Computed values

r²SCAN+rVV10 predicts that a polar o-phase (Pca21) ZrO₂ (100) film with 6 layers of metal ions and vacuum on both sides (polar axis c, with 1 × (O replaced by 2 Cl) on each face per 26 Å² cell) (remark: not checked against measurements) has an E_surf (mean of both faces, relative to the crystal and free HCl and H2O at 0 K) of 1.03 J/m^2, an energy with respect to the bulk monoclinic (P21/c) phase and isolated HCl and H₂O molecules at 0 K of 310.0 meV per cation, an E_rel of the parent crystal (reference: bulk monoclinic P21/c) of 34.8 meV per cation, a substitution energy per O replaced with 2 Cl, relative to the clean slab, with HCl as reactant and H₂O as by-product (negative if exothermic) of -1.185 eV, an abs. face-to-face vacuum-level offset of 0.00 eV and a change in ionization potential relative to the bare film (from the bulk VBM, averaged over both surfaces) of 0.76 eV.

LDA on r²SCAN+rVV10 geometries gives an unsupported (110) nanosheet comprising 6 cationic layers of t-Hf₀.₅Zr₀.₅O₂ (P42/nmc) (indexed on a 3.6 × 3.6 × 5.2 Å cell, Hf and Zr in alternate planes, at +1.5% biaxial strain, bare, held to its symmetry) (remark: not checked against measurements; keeps its phase only while its symmetry is held) an E_surf (mean of both faces, relative to the equally strained crystal) of 2.26 J/m^2, an E_rel (ref. bulk m-phase, P21/c, at zero strain) of 767.9 meV per cation and an abs. face-to-face vacuum-level offset of 0.00 eV.